Calculated properties

monoclinic Hf2Co3Si4 (hafnium cobalt silicide) (P2_1/c, No. 14); MACE-MPA-0 (machine-learned potential); lowest optical phonon frequency at Γ (imaginary shown as negative) 90.72 cm-1
orthorhombic ZrTiN (zirconium titanium nitride) (Pmn2_1, No. 31); GGA-PBEsol; lowest optical phonon frequency at Γ (imaginary shown as negative) 60.47 cm-1
cubic Ba2IrO6 (barium iridium oxide) (Fm-3m, No. 225); SevenNet-l3i5 (machine-learned potential); lowest optical phonon frequency at Γ (imaginary shown as negative) -62.97 cm-1
orthorhombic TaMoSi (tantalum molybdenum silicide) (Ima2, No. 46); GGA-PBEsol; lowest optical phonon frequency at Γ (imaginary shown as negative) 123.0 cm-1
monoclinic Mg2CdZnSe4 (magnesium cadmium zinc selenide) (Cm, No. 8); MACE-MPA-0 (machine-learned potential); lowest optical phonon frequency at Γ (imaginary shown as negative) 39.50 cm-1
tetragonal CaFeNiSi2 (calcium iron nickel silicide) (I-4m2, No. 119); PET-OMat-S (machine-learned potential); lowest optical phonon frequency at Γ (imaginary shown as negative) 204.9 cm-1
rhombohedral Ti2WMoC4 (titanium tungsten molybdenum carbide) (R3m, No. 160); GGA-PBEsol; lowest optical phonon frequency at Γ (imaginary shown as negative) 80.16 cm-1
orthorhombic Cs2NiPo2 (Immm, No. 71); GGA-PBEsol; lowest optical phonon frequency at Γ (imaginary shown as negative) 30.60 cm-1
MoRu4Co (P-6m2); GGA-PBEsol; lowest optical phonon frequency at Γ (imaginary shown as negative) 73.98 cm-1
orthorhombic Ba3SiCl2 (Immm, No. 71); GGA-PBEsol; lowest optical phonon frequency at Γ (imaginary shown as negative) 61.01 cm-1
monoclinic In3Al2P5 (indium aluminum phosphide) (C2, No. 5); GGA-PBEsol; lowest optical phonon frequency at Γ (imaginary shown as negative) 79.76 cm-1
hexagonal WRuB4 (tungsten ruthenium boride) (P-6m2, No. 187); GGA-PBEsol; lowest optical phonon frequency at Γ (imaginary shown as negative) 169.3 cm-1
tetragonal LaPd4Sn2 intermetallic (I4/mcm, No. 140); PET-OMat-S (machine-learned potential); lowest optical phonon frequency at Γ (imaginary shown as negative) -29.00 cm-1
monoclinic In2GaAlSe6 (indium gallium aluminum selenide) (C2/c, No. 15); SevenNet-0+D3(BJ) (machine-learned potential); lowest optical phonon frequency at Γ (imaginary shown as negative) 41.11 cm-1
tetragonal Ag8In intermetallic (I4/mmm, No. 139); SevenNet-0 (machine-learned potential); lowest optical phonon frequency at Γ (imaginary shown as negative) 67.34 cm-1
rhombohedral W6Ag intermetallic (R-3, No. 148); PET-OMAD-S (machine-learned potential); lowest optical phonon frequency at Γ (imaginary shown as negative) 31.94 cm-1
orthorhombic Sr2SiO4 (strontium orthosilicate) (Fddd, No. 70); MACE-MPA-0 (machine-learned potential); lowest optical phonon frequency at Γ (imaginary shown as negative) 71.47 cm-1
monoclinic Ti3Mo5 intermetallic (C2/m, No. 12); EAM (force field); lowest optical phonon frequency at Γ (imaginary shown as negative) 136.6 cm-1
Rb4KF5 (I4/mmm); GGA-PBEsol; lowest optical phonon frequency at Γ (imaginary shown as negative) 36.85 cm-1
tetragonal CdHg2Zn2Se5 (cadmium mercury zinc selenide) (I-4m2, No. 119); PET-OMat-S (machine-learned potential); lowest optical phonon frequency at Γ (imaginary shown as negative) 23.54 cm-1
Pd2ZnIn2 (P4/mbm); PET-OMAD-S (machine-learned potential) (remark: doubtful: it relaxed to a cell whose proportions differ from the given one's by over 8%); lowest optical phonon frequency at Γ (imaginary shown as negative) 34.25 cm-1
monoclinic Ti3MoC4 (titanium molybdenum carbide) (C2/m, No. 12); PET-OMat-S (machine-learned potential); lowest optical phonon frequency at Γ (imaginary shown as negative) 163.5 cm-1
monoclinic MgSnFeF6 (magnesium tin iron fluoride) (C2, No. 5); PET-OMat-S (machine-learned potential); lowest optical phonon frequency at Γ (imaginary shown as negative) 92.52 cm-1
hexagonal Ti2ZnAl3 intermetallic (P6_3/mmc, No. 194); GGA-PBEsol; lowest optical phonon frequency at Γ (imaginary shown as negative) 86.56 cm-1